Simulation summary

At the HSE12+SOC level, MgBa3Ge2(010) (space group Ibam) (15.3 Å thick) shows an ionization energy of 2.22 eV.
At the r2SCAN+SOC level, SnV7(100) (space group I4/mmm) (8.5 Å thick) shows a calculated energy gap of 0.00 eV.
At the DFT (PBEsol) level, the (100) surface of AgCd2GaSe4 (space group I-42m) (12.0 Å film) shows an ionization energy of 5.88 eV.
At the HSE06 hybrid DFT level, a P(S) center in Mg5SSe4 (space group Immm) (1 out of 7) shows a calculated widest DOS gap near the Fermi level EF of 1.573 eV, a calculated occupied-unoccupied gap of 0.997 eV, a net spin magnetization integrated over the cell of 1 μ_B and a maximum local spin moment of 0.466 μ_B.
According to SevenNet-l3i5 (machine-learned potential), a V(Ni)^{0} center in NiHfY (space group P4/nmm) (24 atoms per supercell, pure elements as reference) (remark: doubtful: it relaxed to a cell whose proportions differ from the given one's by over 8%) has a formation enthalpy of 1.91 eV.
According to HSE06 hybrid DFT, SrSb2 (space group P21/m) has a calculated energy gap of 0.00 eV.
According to PBEsol+DMFT, Zr6FeAl2 (space group P-62m) has a maximum PM-phase persistent d-shell moment of 0.206 μ_B and a largest instantaneous d-shell moment m_inst of 1.763 μ_B.
According to r2SCAN meta-GGA, Ti10SiGe (space group C2/m) has an average distance between Si and its 12 nearest neighbours of 2.833 Å and an average distance between Ge and its 12 nearest neighbours of 2.842 Å.